We ran ωB97M-V//ωB97X-D3(BJ) on SnCl(NH2)2(g) dissociating to SnCl(NH2)(g) and NH2(g) (remark: not checked against measurements) and found that its BDE at 0 K is 1.18 eV.
When gaseous NbF5(CO) is calculated with PBE0-D3(BJ), the shortest Nb–F bond distance between the central atom and a ligand is 1.826 Å, the largest Nb-F separation between central Nb and a ligand F is 1.862 Å, the Nb-C bond length (central atom to ligand) is 2.541 Å, the IAO net atomic charge on the central niobium atom is 2.12 e and the Bader partial charge on the Nb centre is 3.12 e.
We ran r2SCAN on r2SCAN+rVV10 geometries on a freestanding (101)-oriented nonpolar Pbcn HfO2 thin film with a thickness of 8 cation layers (orientation given for a 4.9 × 5.7 × 5.2 Å bulk cell, each surface carrying 3 adsorbed H2O per 41 Å²) (remark: not checked against measurements) and found that its relative energy ΔE taking the bulk m-phase (P21/c) and isolated H2O at 0 K as zero is 54.8 meV per cation and its bulk energy of the parent phase with respect to monoclinic P21/c bulk is 92.7 meV per cation.
When the band of the antisymmetric Si-Cl stretch of Cl bonded to Si (3 modes per cell) at the reacting site after the step O-H* + Si2Cl6 → O-Si(SiCl3)Cl2* + HCl (SiCl3 = trichlorosilyl) on amorphous SiO2 with a surface OH density of 4.1 nm⁻² (simulation cell of 1.5 nm²) is calculated with GGA-PBEsol (remark: not checked against measurements; one small patch, and a learned potential made the glass; the product may have lower forms), the IR intensity per cell with the field normal to the surface is 76 km/mol.